DFT results

[PBEsol] (100) Al3As2Sb surface (space group Imm2, #44), 10.3 Å thick layer: ionization energy = 5.18 eV
[PBE+D3] CsKF2 (space group P4/mmm), (110) surface, 5.8 Å film: ionization energy = 4.84 eV
[PBE] (0001) α-gallium sesquioxide surface, 6.7 Å thick layer: ionization energy = 7.34 eV
[PBEsol] (0001) alpha-quartz silicon(IV) oxide surface, 5.5 Å thick layer: ionization energy = 8.27 eV; vs measured: SiO2 (amorphous): ionisation energy 9.4 eV
[SCAN] (001) rock-salt lead monoselenide surface, 15.4 Å thick layer: ionization energy = 4.64 eV
[PBE] (100) Cd3Se2S surface (space group Imm2, #44), 8.6 Å thick layer: ionization energy = 5.81 eV
[LDA] GeSb2STe3 (space group R3m, #160), two-dimensional structure, thickness 1 layer (remark: doubtful): ionization energy = 5.16 eV
[PBEsol] BiSb3SeSTe4, two-dimensional structure: ionization energy = 5.01 eV
[PBE+D3] barium silver sulfide (BaAg2S2) (space group P-3m1, #164), (11-20) facet, 8.8 Å thick layer: ionization energy = 3.95 eV
[PBE] (0001) trilithium bismuthide surface (space group P6_3/mmc, #194), 16.9 Å thick layer: ionization energy = 2.97 eV; vs measured: Li3Bi (Fm-3m): ionisation energy 3.6 eV (photoemissive threshold)
[HSE06] (11-20) AlBN2 surface (space group P3m1, #156), 8.6 Å thick layer: ionization energy = 5.92 eV
[PBE+D3(BJ)] gallium aluminum antimonide (GaAl4Sb5) (space group Imm2, #44), (100) facet, 6.5 Å thick layer: ionization energy = 4.72 eV